Calculated properties

| Crystal | Space group | Case | Functional | Average strain perpendicular to the loading direction [%] |
|---|---|---|---|---|
| AlPd6Ta | P4/mmm | +1% axial strain in the [001] direction | r²SCAN | -0.340 |